[DD-RSH-CAM] AgCdPS4 (space group I-4, tetragonal), on the lattice of NaCdPS4: calculated electronic band gap = 3.31 eV